[RPBE ΔSCF on r2SCAN+rVV10 geometries] bare Ru(0001) slab, surface Ru atom (bonded to 9 Ru, and to C of the adsorbate; level with the adsorbate-free surface's top heavy atom; one of 3 alike) beside reacted SiMe3(OEt) (split into C4H11OSi (on Ru) and CH3 (on Ru)), coverage 0.99 per nm² (remark: its lab check passed, but had no case like this; other products may be lower): BE(Ru 3d5/2) relative to the Fermi edge with single-line experimental calibration = 279.74 eV, Ru 3d5/2 binding energy shift relative to the substrate peak = -0.26 eV
[RPBE ΔSCF on r2SCAN+rVV10 geometries] bare RuAl(110) surface, surface Ru atom (bonded to H, 6 Al and 4 Ru, and to Si of the adsorbate; 0.2 Å above the adsorbate-free surface's top heavy atom) beside intact adsorbed SiH3, coverage 1.00 per nm² (remark: its lab check passed, but had no case like this; partly dissociated, with a bond stretched by over 18%; its calibration, in a metal, may not carry over; at best metastable, as a reacted form is lower): BE(Ru 3d5/2) relative to the Fermi edge with single-line experimental calibration = 278.99 eV